- baddeleyite (zirconium(IV) oxide), O-site S (S_{O}), q = 0, 3-fold coordinated O site, host O–Zr bond lengths 2.05–2.16 Å: r2SCAN Bader charge of O (mean over 3 atoms 3.0 Å from the defect's centre) -1.35 e, Bader charge of Zr (one atom 3.0 Å from the defect's centre) 2.65 e, Bader charge of O (one atom 3.1 Å from the defect's centre) -1.30 e, Bader charge of Zr (one atom 3.2 Å from the defect's centre) 2.67 e, Bader charge of O (one atom 3.3 Å from the defect's centre) -1.30 e, Bader charge of Zr (one atom 3.4 Å from the defect's centre) 2.66 e
- HfI4 on clean TiN(100), coverage 0.86 × 10¹⁴ cm⁻², molecular state: r2SCAN+rVV10 (remark: this method missed its lab check) adsorption energy (negative if bound) -3.92 eV
- gas-phase DEA reaction HNO + e⁻ → NH + O⁻: CCSD(T)//ωB97X-D3(BJ) (remark: not checked against measurements) thermochemical threshold energy at 0 K 3.63 eV
- zinc-blende aluminum monophosphide [F-43m], Cu interstitial (Cu_{i}), net charge +1 e: r2SCAN + T-matrix (remark: not checked against measurements; the defect's scattering is probably a little low; a weak resonance can come from the cell's size) resonant phonon-scattering frequency 2.4 THz
- amorphous Al2O3 with 7.2×10¹⁴ OH/cm², reaction OH* + pyrrole → NC4H4* + H2O, 1.11 nm² supercell, gas pressure 10 Pa: transition-state theory on rev-vdW-DF2//r2SCAN+rVV10 (remark: not checked against measurements; one patch of a glass that a learned potential made; other bonds change too; the slab has a lower form) Arrhenius activation energy of desorption of the gaseous product (250 °C) 0.84 eV, log10 of the rate constant of desorption of the gaseous product in s⁻¹ (250 °C) 8.3
- dried amorphous SiO2, with strained, exposed Si and 1.4 free OH per nm², reaction O-H* + GeCl4 → O-GeCl3* + HCl, 1.45 nm² cell: rev-vdW-DF2//r2SCAN+rVV10 (remark: not checked against measurements; one patch of a glass that a learned potential made; the slab has a lower form) reaction energy (from the separated reactants to the adsorbed products) -0.26 eV, reaction energy (from the separated reactants to the separated products) 0.00 eV, desorption energy of the gaseous product 0.26 eV
- Mo(CH2CHCHCH2)2(CH2CHCCH2)* → Mo(CH2CHCHCH2)2* + CH2CHCCH2* on Mo(110): optB88-vdW//rev-vdW-DF2 (remark: the same calculation in rev-vdW-DF2 missed its lab check; only an estimate, as no saddle converged; further bonds break past the saddle) activation barrier from the adsorbed reactant 0.45 eV
- 2H-aluminium nitride, Al-site Mg (Mg_{Al}), charge 0, spin 1/2, about C3v symmetry, nucleus: Al with 4 N at 1.89 to 1.90 Å, 4.24 Å from the atom with the most spin, mean of 6 alike: r2SCAN on HSE06 geometries (remark: the isotropic part lacks core polarization) isotropic ²⁷Al hyperfine coupling a -1.75 MHz, axial ²⁷Al hyperfine coupling b (A∥ = a + 2b) 0.49 MHz
- interstitial H2O (molecular or as 2 OH) in a-In-Ga-Zn-O with In:Ga:Zn = 3:2:1, at a site beside a void where it rests at charge 0 as two hydroxyls, with O bonded to In at 2.11 Å, In at 2.14 Å, and O bonded to Zn at 1.99 Å, In at 2.06 Å, Fermi level at the conduction band minimum, against water vapour: HSE06 (remark: a learned potential made the glass; not checked against measurements, and a related check on crystals missed; without dispersion; one site in one model) formation energy (charge 0) -0.89 eV
- wurtzite AlN with Mg on 16.7% of the cation sites and Ta on 8.33% of the cation sites, (0001) film at +3% biaxial strain, one quasi-random Al36Mg8Ta4N48 cell, single domain: r2SCAN+rVV10 (remark: not checked against measurements) piezoelectric constant e33 2.72 C/m², piezoelectric constant e31 -0.43 C/m², piezoelectric constant e15 -0.09 C/m², piezoelectric constant e31,f of a clamped film -1.99 C/m²
- amorphous multicomponent oxide with In, Ga and Zn cations in a mole ratio of 1:4:1, In atom (bonded to 5 O at 2.03 to 2.27 Å) (the higher in coupling of 2 such), quenched, defect-free, sample ID 2: r2SCAN (remark: such values missed their lab check, which had only other elements; a learned potential made the glass) quadrupole coupling C_Q of ¹¹⁵In -266 MHz, field-gradient asymmetry η 0.48
- gaseous RuCp2, name: bis(cyclopentadienyl)ruthenium: ωB97X-D3(BJ) Ru-C distance (center to ligand) 2.167 Å, Cp-Ru-Cp angle 180 degrees
- SiO2-on-silicon system with (110) substrate orientation, Si vacancy (charge -1; spin moment 1 μB; 1.0 Å into the Si from the interface; nearest its centre are O at 1.5 Å, Si at 2.1 Å and Si at 2.2 Å) in a stack: PBEsol on HSE06 geometries (remark: atoms' shifts narrowly missed their lab check; one small model of the interface) initial-state O 1s binding-energy shift caused by the defect (one atom 1.5 Å from the defect's centre) -0.15 eV, initial-state Si 2p binding-energy shift caused by the defect (one atom 2.1 Å from the defect's centre) -0.65 eV, initial-state Si 2p binding-energy shift caused by the defect (one atom 2.2 Å from the defect's centre) -0.38 eV, initial-state Si 2p binding-energy shift caused by the defect (one atom 2.4 Å from the defect's centre) 0.42 eV, initial-state Si 2p binding-energy shift caused by the defect (one atom 2.9 Å from the defect's centre) -0.12 eV, initial-state O 1s binding-energy shift caused by the defect (one atom 3.3 Å from the defect's centre) -0.30 eV
- zinc-blende SiGe [F-43m], interstitial F next to interstitial H, an ordered alloy, charge 0, C3v symmetry, local vibrational mode: the 4th highest of 5, 2-fold degenerate, in a phonon gap: r2SCAN share of the mode's kinetic energy (on the defect's F) 0.77
- wet-etch step in which aqueous F⁻ breaks the Si-Cl bond of SiH(SiH3)2-Cl (a model cluster for silicon previously etched with a halogen), with 3 extra explicit water molecules and 1 M etchant, via an associative route: DLPNO-CCSD(T)/CBS//B3LYP-D4 plus ωB97M-V/SMD solvation (remark: this method missed its lab check; no saddle was found, so a constrained structure stands in for it) Gibbs energy of the second transition state relative to the separated reactants (Si-Cl breaks, 25 °C) 1.9 kJ/mol
- the reaction Mo(NH3)Cl3* → Mo(HCl)(NH2)Cl2* on Mo/N-terminated β-Mo2N(001): harmonic transition-state theory on RPBE//rev-vdW-DF2 (remark: the surface itself rearranges; the barrier may be far too high, as the path may not begin at the reactant's lowest pose; only an estimate, as no saddle converged) log10 of the forward rate constant in s⁻¹ (200 °C) -1.8, log10 of the forward rate constant in s⁻¹ (300 °C) 0.9, log10 of the forward rate constant in s⁻¹ (400 °C) 2.8, log10 of the backward rate constant in s⁻¹ (300 °C) 10.7